the reactant complex of the gas-phase protolysis ZrF4 + (CH3)2NNH2 → Zr(CH3N(CH3)NH)F3 + HF, singlet by ωB97X-D3(BJ) => Zr-F distance (bond that the reaction breaks) 1.97 Å, Zr-F Mayer bond order (bond that the reaction breaks) 0.77, H-N distance (bond that the reaction breaks) 1.01 Å, H-N Mayer bond order (bond that the reaction breaks) 0.95, Zr-N distance (bond that the reaction forms) 2.38 Å, Zr-N Mayer bond order (bond that the reaction forms) 0.51
product complex (PC) for the ligand exchange ZrF₄(g) + TiCl₄(g) → ZrClF₃(g) + TiCl₃F(g), in the singlet electronic state by ωB97X-D3(BJ) => Zr-F distance (bond that the reaction breaks) 2.22 Å, Zr-F Mayer bond order (bond that the reaction breaks) 0.27, Ti-Cl distance (bond that the reaction breaks) 4.52 Å, Ti-Cl Mayer bond order (bond that the reaction breaks) 0.00, Zr-Cl distance (bond that the reaction forms) 2.33 Å, Zr-Cl Mayer bond order (bond that the reaction forms) 1.09